First-principles data

We ran PBEsol on the (110) surface of half-Heusler LiZnAs [F-43m] (16.6 Å film) and found that its E$_{vac}$ − E$_{VBM}$ is 3.96 eV. When a (010)-oriented surface of barium magnesium fluoride (BaMgF$_{4}$) [Cmc2$_{1}$] (21.9 Å thick film) is calculated with HSE12, the E$_{vac}$ − E$_{VBM}$ is 9.86 eV. When a (100)-oriented surface of potassium tin tribromide (KSnBr$_{3}$) [Cmcm] (4.3 Å thick film) is calculated with r²SCAN, the E$_{vac}$ − E$_{VBM}$ is 5.24 eV. We ran HSE06 on FrLiZnPo$_{2}$(100) surface [I-4m2] (9.1 Å thick film) and found that its E$_{vac}$ − E$_{VBM}$ is 4.60 eV.